According to HSE12, Pt2GeSn (Fdd2) (remark: doubtful: it includes the strain energy of another functional's geometry) has a total energy with respect to the Pmmn-ordered phase of 9.504 meV/atom. According to SOGGA, InAu2Bi (P-1) (remark: doubtful: it includes the strain energy of another functional's geometry) has a total energy with respect to the Pmmn-ordered phase of -1.071 meV/atom. According to PBEsol+D3, RbKC2 (Cc) (remark: doubtful: it includes the strain energy of another functional's geometry) has a total energy with respect to the Pmmn-ordered phase of 28.30 meV/atom. At the rSCAN level, Mg2SSe (Fmmm) (remark: doubtful: it includes the strain energy of another functional's geometry) shows a total energy with respect to the Pmmn-ordered phase of 0.141 meV/atom. At the LDA level, Nb4MnRu (Pmma) (remark: doubtful: it includes the strain energy of another functional's geometry) shows a total energy with respect to the Pmmn-ordered phase of 4.050 meV/atom. According to TM, TeSeO4 (C2) (remark: doubtful: it includes the strain energy of another functional's geometry) has a total energy with respect to the Pmmn-ordered phase of -7.471 meV/atom.